Computed values

| compound | symmetry | case | method | remark | theoretical smallest direct gap [eV] |
|---|---|---|---|---|---|
| half-Heusler ZrRhBi | - | under biaxial strain of -1% in the (001) plane | HSE | - | 1.783 |
| tetragonal ordered SrS₀.₅Se₀.₅ | P4/mmm | (110) in-plane biaxial strain of -2.25%, no out-of-plane cell relaxation | RS-DDH | - | 3.483 |
| 2H-AgAlO₂ | - | under biaxial strain of +1% in the (0001) plane | r2SCAN0 | - | 5.264 |
| tetragonal ScAl₅N₆ | P4̄m2 | under biaxial strain of +1.6% in the (110) plane | BLYP | - | 2.866 |
| tetragonal AgInI₄ | I4̄ | at p = 3 GPa | HSE | - | 2.643 |
| orthorhombic ordered Cd₀.₈Zn₀.₂Se₀.₄Te₀.₆ | Imm2 | - | DFT-LDA | - | 0.465 |
| BiSbTe5 | Cm | -3% uniaxial strain along [010] | LDA (VWN) | - | 0.602 |
| orthorhombic BaSeI | Immm | - | evGW0@PBEsol | - | 3.939 |
| Mg2HgZnS4 | P3m1 | - | DD-PBE0 | - | 2.482 |
| monoclinic SOI₂ | P2₁/m | - | DD-RSH-CAM | - | 2.402 |
| triclinic CuAgZnSiSTe₃ | P1 | - | HSE | - | 1.158 |
| Pb6ZnS2Se5 | R3m | - | r2SCAN+SOC | - | 1.160 |
| trigonal CsSrTlCl₆ | P312 | - | GGA-PBEsol | - | 2.687 |
| CdHgZn6Te8 | P3m1 | - | AK13 | - | 1.354 |
| rhombohedral Sc₂SeO | R3̄m | - | HISS | doubtful | 0.408 |
| triclinic Au₂HPS₄ | P1 | under biaxial strain of +1% in the (001) plane | SOGGA11-X | - | 5.014 |
| trigonal Ga₃Al₃TeSe₂S₃ | P31m | under biaxial strain of -1% in the (0001) plane | TASK | - | 2.605 |
| rhombohedral Na₂PbHgCl₆ | R3 | +1.5% axial strain along [11̄00] at fixed cross-section | HSE | - | 3.736 |
| trigonal K₂Mg₂Si₂O₇ | P3̄1m | - | HSE | - | 7.017 |
| trigonal TiPd₂O₆ | P3̄1m | - | r²SCAN | - | 1.167 |
| tetragonal ordered Mg₀.₂₅Cd₀.₂₅Hg₀.₅Se | I4̄2m | - | HSE | - | 1.086 |
| cubic TiAuGa | F4̄3m | under biaxial strain of -3.6% in the (001) plane | HSE | - | 1.062 |
| monoclinic Na₂MgZrSe₄ | P2/m | under biaxial strain of -0.5% in the (010) plane | HSE | - | 1.496 |
| CsRb2Na3P2 | R-3m | on the lattice of CsRb2Na3As2 | r2SCANh | - | 1.026 |